monoclinic AgAl₃S₅ (space group P2₁, monoclinic) | r²SCAN+rVV10 | calculated density 3.06 g/cm³ | decomposition energy ΔEd (compound minus competing phases) 46 meV atom⁻¹ | cohesive energy 4.36 eV atom⁻¹
tetragonal Li₄Si₃Zn₂ (space group I4̄, tetragonal) | r²SCAN | calculated density 3.10 g/cm³ | cohesive energy 2.82 eV atom⁻¹
cubic NaPt₂Sc (space group Fm3̄m, cubic) | r²SCAN | calculated density 11.13 g/cm³ | cohesive energy 4.87 eV atom⁻¹ | total DOS at the Fermi energy 0.35 per eV per atom
orthorhombic Ba₄CrO₅ (space group Cmcm, orthorhombic) | r²SCAN+U | calculated density 5.78 g/cm³ | decomposition energy ΔEd (compound minus competing phases) 26 meV atom⁻¹
tetragonal BaCr₂OS₂ (space group P4/mmm, tetragonal) | r²SCAN | calculated density 4.87 g/cm³ | decomposition energy ΔEd (compound minus competing phases) 122 meV atom⁻¹ | cohesive energy 4.63 eV atom⁻¹ | total DOS at the Fermi energy 0.15 per eV per atom
rhombohedral tungsten disulfide (space group R3m, rhombohedral) | PBE | calculated density 6.25 g/cm³ | decomposition energy ΔEd (compound minus competing phases) -833 meV atom⁻¹ | cohesive energy 5.67 eV atom⁻¹ [experiment: WS2 (P63/mmc): density = 7.6 g/cm³, cohesive energy = 5.78 eV per atom]
FeThI5Br (space group P-1) | r²SCAN+U | calculated density 4.44 g/cm³ | decomposition energy ΔEd (compound minus competing phases) 46 meV atom⁻¹
Ti4N5 (space group Cmcm) | r²SCAN | calculated density 4.94 g/cm³ | decomposition energy ΔEd (compound minus competing phases) 38 meV atom⁻¹ | cohesive energy 6.45 eV atom⁻¹ | total DOS at the Fermi energy 0.24 per eV per atom